Compound & Symmetry & Case & Theory & Remark & Core-level Bi 4f binding-energy shift (relative to Bi on Si's site at charge +1) [eV] \\
\hline
diamond cubic Si & Fd-3m & Bi on Si's site next to S on Si's site, charge +1, atom: Bi with 3 Si at 2.63 Å and 1 S at 3.16 Å, part of the defect & HSE06 ΔSCF on r2SCAN geometries & such values missed their lab check, which had only other elements; one k-point can split like atoms by about 0.3 eV; the frozen core may make Bi's shifts too large & -0.77 \\